DFT results

Within DFT-PBEsol, HgSnSTe (P21/m) is found to have a formation energy per atom of -0.22 eV/atom.
Within DFT (LDA), KLiCdS2 (C2/m) is found to have a formation energy per atom of -1.12 eV/atom.
SbAs3Se6 (P21/m) was studied in vdW-DF-C09 (remark: doubtful: it includes the strain energy of another functional's geometry), where its formation energy per atom equals -0.13 eV/atom.
Within DFT (r2SCAN), TiFeSb (P63mc) (remark: doubtful) is found to have a formation energy per atom of -0.26 eV/atom.
Within SCAN, Ba2RhPdSn4 (Amm2) (remark: doubtful: it includes the strain energy of another functional's geometry) is found to have a formation energy per atom of -0.76 eV/atom.
Within GAM, CaHF (P4/nmm) is found to have a formation energy per atom of -2.12 eV/atom.
Mg7Sn (P-6m2) was studied in DFT-PBEsol, where its formation energy per atom equals -0.06 eV/atom.
Within DFT (r2SCAN), LuZn2 (P6/mmm) is found to have a formation energy per atom of -0.41 eV/atom.
Cu2GeS2Te (Imm2) was studied in hybrid DFT (HSE06), where its formation energy per atom equals -0.34 eV/atom.
Within hybrid DFT (HSE06), Ba2SrIn3Sn3H3 (R3) is found to have a formation energy per atom of -0.50 eV/atom.
SbBSe (R-3m) was studied in r2SCAN+rVV10, where its formation energy per atom equals 0.50 eV/atom.
LuScRh2Te2 (P-4m2) was studied in MS2, where its formation energy per atom equals -1.10 eV/atom.
Within r2SCAN+rVV10, Ni2Se3 (R-3m) is found to have a formation energy per atom of -0.27 eV/atom.
C20H14N2O2 (P-1) was studied in DFT (LDA) (remark: doubtful: it includes the strain energy of another functional's geometry), where its formation energy per atom equals -0.13 eV/atom.
Within SOGGA, ZnNi3S4 (P-43m) is found to have a formation energy per atom of -0.28 eV/atom.
Within r2SCAN+rVV10, Mn4CuC2As (P-6m2) is found to have a formation energy per atom of -0.05 eV/atom.
Within hybrid DFT (HSE06), AgNaIn2Se4 (I-42m) is found to have a formation energy per atom of -0.73 eV/atom.
Within DFT (r2SCAN), K2NbBr4I2 (I4/mmm) is found to have a formation energy per atom of -1.45 eV/atom.
Na4Ga3Ge (Pmm2) was studied in vdW-DF2 (remark: doubtful: it includes the strain energy of another functional's geometry), where its formation energy per atom equals -0.14 eV/atom.
Within DFT (r2SCAN), Al2PAs (R-3m) is found to have a formation energy per atom of -0.35 eV/atom.
Within RPA@r2SCAN, BSF (Amm2) is found to have a formation energy per atom of -1.56 eV/atom.
Within r2SCAN-L, Ge5Te7 (C2/m) (remark: doubtful: it includes the strain energy of another functional's geometry) is found to have a formation energy per atom of 0.01 eV/atom.
Within DFT (r2SCAN), CuZnS2 (P3m1) is found to have a formation energy per atom of -0.59 eV/atom.
Zr3Ni4 (I4/mmm) was studied in MACE-MPA-0 (machine-learned potential), where its formation energy per atom equals -0.32 eV/atom.
Within PET-OMat-S (machine-learned potential), VMoB2 (Cm) is found to have a formation energy per atom of -0.68 eV/atom.
Within DFT (LDA), GeSiC (Ima2) is found to have a formation energy per atom of 0.54 eV/atom.
Within DFT (LDA), Sb2SeTe2 (R3m) (remark: doubtful: it includes the strain energy of another functional's geometry) is found to have a formation energy per atom of -0.16 eV/atom.
Ti3Si (Fm-3m) was studied in DFT (r2SCAN), where its formation energy per atom equals -0.37 eV/atom.
V3Mo3RhGa (R3) was studied in DFT (r2SCAN), where its formation energy per atom equals -0.21 eV/atom.
Within MS-PBEl, ZrNbTi2V2Ru2 (P-4m2) (remark: doubtful: it includes the strain energy of another functional's geometry) is found to have a formation energy per atom of -0.32 eV/atom.
Within MACE-MPA-0 (machine-learned potential), Y2Sc3Ga2N7 (I4mm) is found to have a formation energy per atom of -1.23 eV/atom.
Hf8Cr (I4/mmm) was studied in r2SCAN+rVV10, where its formation energy per atom equals 0.23 eV/atom.